Computed values

At the RPBE//rev-vdW-DF2 level, the adsorption system SiHOC(CH3)(CHC(CH3)(O)) on ruthenium (10-15) (remark: the same calculation in rev-vdW-DF2 missed its lab check; a bond is so stretched that an adsorbate may be little more than its pieces; some starts fell apart, so it may be short-lived) shows a formation energy w.r.t. CH4(g) + H2O(g) + SiH4(g) + H2(g) of 3.85 eV.
At the rev-vdW-DF2 with HSE06 band edges level, a substitutional yttrium impurity at the cadmium site in zinc-blende CdS (with the pure elements as reservoirs) (remark: not checked against measurements) shows a defect formation energy at mid-gap of -3.24 eV and a preferred defect charge q with the electron chemical potential at mid-gap of 1 e.
At the G0W0@r2SCAN + r2SCAN relaxation energies level, platinum at an interstitial site in low quartz (SiO2) (remark: a lower state may be missing; spin-orbit coupling matters here, and is left out; less sure for a partly filled d or f shell; the host's gap may be too narrow; not converged with the cell's size; not checked against measurements) shows a (0/1+) defect level above the top of the valence band of 4.50 eV and a (2−/0) defect level above the top of the valence band of 7.40 eV.
According to PBEsol, tetragonal (P42/nmc) Hf0.5Zr0.5O2 with Gd on 6.25% of the cation sites, Ce on 3.12% of the cation sites and compensating vacancies on 1.56% of the O sites (stress-free, one quasi-random Zr15Hf14Gd2CeO63 cell) (remark: the same calculation in r2SCAN+rVV10 missed its lab check) has an energy relative to the polar orthorhombic Pca2_1 phase of 10.6 meV per formula unit.
At the PBE0-D3(BJ)//ωB97X-D3(BJ) level, the gas-phase dissociative ionization e⁻ + GaEtCl2 → GaCl2 + C2H5⁺ + 2 e⁻ (remark: not checked against measurements) shows a 0 K thermochemical threshold energy of 11.08 eV.
At the ωB97X-D3(BJ) level, gaseous ZrCl3(NCO) (name: trichloro(isocyanato)zirconium) shows a center-to-ligand Zr-Cl separation of 2.319 Å, a Zr–N distance of 2.004 Å, a Cl–Zr–Cl valence angle of 110 deg and a θ(Cl–Zr–N) of 109 deg.
At the r²SCAN level, an O atom (bonded to 3 Ga; 2.50 Å from the defect) at an O vacancy holding one H (charge -1; as H on metal; the missing O was bonded to 2 Ga and 1 Zn; nearest metals Ga at 1.2 Å, Ga at 1.8 Å, Zn at 2.5 Å, Ga at 3.3 Å and Ga at 3.3 Å) in gallium zinc oxide (amorphous, 5 Ga per 1 Zn) (remark: such values missed their lab check; a learned potential made the glass; metals trap two of the electrons, and in HSE06 such forms are almost never as stable as charge +1) shows a ¹⁷O quadrupole coupling C_Q (eQV_zz/h) of 5.25 MHz and a quadrupolar asymmetry parameter η_Q of 0.67.
According to transition-state theory on optB88-vdW//r2SCAN+rVV10, MoOCl4 adsorbed on a full inhibitor layer of acetic acid (bound by AcOH + OH* → C2H3O2* + H2O; 5.4 per nm²) on a-Al2O3 (7.2 OH/nm²) (1.11 nm² cell, gas at 10 Pa) (remark: not checked against measurements; one patch of a glass that a learned potential made; the reference layer relaxed to a lower form; the slab has a lower form; with estimated vibrations) has a log10 of the equilibrium fractional coverage by the intact molecule at 400 °C, ignoring reactions of -6.3.
According to r2SCAN molecular dynamics, one impact of a neutral 15 eV Ar atom on NH2- and NH-containing a-Si3N4 in a rearranged atomic configuration (incident along the normal, aimed at a point 0.1 Å from the middle of the widest gap between the top atoms, on a line that passes 1.87 Å from H 2.1 Å below the top and 0.54 Å from N 3.1 Å below the top, slab at 0 K, depths below the host's highest atom, negative above it) (remark: the total energy wasn't well conserved; one trajectory, not a mean; a learned potential made the glass) has a projectile kinetic energy at 63.9 fs of 1.05 eV, a projectile kinetic energy at 91.5 fs of 1.00 eV, a projectile kinetic energy at 172.5 fs of 2.71 eV, a projectile kinetic energy at 222 fs of 2.86 eV, a projectile kinetic energy at 272.6 fs of 2.82 eV and a projectile kinetic energy at 337.5 fs of 2.93 eV.
At the RPBE//rev-vdW-DF2 level, the (101) surface of Rh2Si (Pnma) (outer planes as cut: Si/Rh/Rh/Rh at depths of 0.0/0.2/0.5/0.7 Å, number 1 by rising energy of 2 such terminations, which differ deeper down, axes: 5.5 × 3.9 × 7.4 Å) (remark: not checked against measurements) shows a work function φ of 4.62 eV.
According to r2SCAN-D4//ωB97X-D3(BJ), gaseous SnF2 (name: tin difluoride) (remark: not checked against measurements) has a vertical IE of 11.07 eV, an adiabatic ionization potential of 10.89 eV, a vertical electron affinity (VEA) of 1.02 eV, an adiabatic EA of 1.16 eV and an anion VDE of 1.26 eV.
At the PBEsol level, Y-substituted polar orthorhombic Hf0.5Zr0.5O2 with Y on 6.25% of cation sites and 1.56% of the O sites vacant to compensate it (clamped to the polar phase's (111) plane at +3% biaxial strain, in its own lowest orientation, one quasi-random Hf15Zr15Y2O63 cell) (remark: not checked against measurements) shows a shortest pseudocubic lattice parameter of 5.118 Å, an intermediate-length cell edge in the pseudocubic setting of 5.128 Å and a longest pseudocubic axis of 5.311 Å.
According to HSE06 on r2SCAN geometries, an O atom (bonded to 1 In, 2 Ga and 1 Zn; 2.44 Å from the defect) at interstitial H (charge -1; as H on metal; nearest metals Ga at 1.7 Å, Zn at 1.9 Å, Ga at 2.4 Å, Ga at 2.6 Å and Ga at 3.2 Å) in amorphous InGaZnO4 generated with a cooling rate of 3 K/ps (remark: such values missed their lab check; a learned potential made the glass; usually not the lowest form at this charge) has a ¹⁷O quadrupole coupling C_Q (eQV_zz/h) of 0.79 MHz.
At the optB88-vdW//r2SCAN+rVV10 level, the reaction O-H* + Hf(NMe2)4 → O-Hf(NMe2)3* + HNMe2 (Hf(NMe2)4 = tetrakis(dimethylamido)hafnium) at a full inhibitor layer of trimethoxy(phenyl)silane (bound by SiPh(OMe)3 + H* → SiC8H11O2* + CH4O; 2.5 per nm²), less one molecule per cell, on a-HfO2 (6.7 OH/nm²) (1.19 nm² cell) (remark: not checked against measurements; a higher saddle may lie on the way; a surface atom is drawn up, over an unknown barrier; an unconfirmed saddle; one patch of a glass that a learned potential made; the reference layer relaxed to a lower form) shows a transition-state energy referenced to the reactants at infinite separation of -0.37 eV, a barrier height measured from the adsorbed state of 0.88 eV and an increase in TS energy caused by the inhibitor, relative to the uninhibited surface, each at its best site of 1.65 eV.
According to r2SCAN+rVV10, a gain peak (mostly the Si-H stretch of SiH bonded to two Cl and Si) in the infrared difference spectrum (after less before, reacting groups only, field normal to the surface, 20 cm-1 line width) of the step SiH2Cl2(g) → SiHCl2* + H* (at two neighbouring top atoms (bare Si and bare Si)) on otherwise H-terminated Si(111) (1.2 nm² cell) (remark: not checked against measurements; this method's intensities are noisy on Si and Ge, and weak ones by twofold or more; the product may have lower forms) has an IR intensity increase ΔI per cell, as one line of the same peak height of 3.2 km/mol.
At the harmonic transition-state theory on rev-vdW-DF2 level, dissociation of adsorbed N2H4 into 2 adsorbed NH2 on the N/Ti-terminated TiN(100) surface (remark: this method missed its lab check on barriers) shows a log₁₀ of the forward rate constant k_f (s⁻¹) at 200 °C of 9.8, a log₁₀ of the forward rate constant k_f (s⁻¹) at 300 °C of 10.5, a log₁₀ of the forward rate constant k_f (s⁻¹) at 400 °C of 10.9, a log10 of the reverse reaction rate per site in s⁻¹ at unit coverages and 300 °C of -5.3 and a base-10 logarithm of the reactive sticking coefficient at 300 °C of 0.0.